Computed values

- Nb2ZrC (Cmmm, no. 65): r²SCAN+SOC volume 16.4 Å³ per atom
- Mo2Al3 (C2/m): HISS volume 14.9 Å³ per atom
- Sn2Al3CoSc3 (P-62m, no. 189): r²SCAN+rVV10 volume 18.8 Å³ per atom
- Ge3SeTe2 (P3m1, no. 156): HSE06 volume 26.1 Å³ per atom
- Au2GeO3 (Cc, no. 9): r2SCAN volume 15.3 Å³ per atom
- RuSr2 (Fm-3m, no. 225): r2SCAN volume 31.3 Å³ per atom
- Pt2Sn3S8Se2 (P3m1, no. 156), -0.5% strain applied along the [11-20] axis: optPBE-vdW volume 23.0 Å³ per atom
- AgAuZr2 (Cmmm, no. 65): HSE03 volume 19.6 Å³ per atom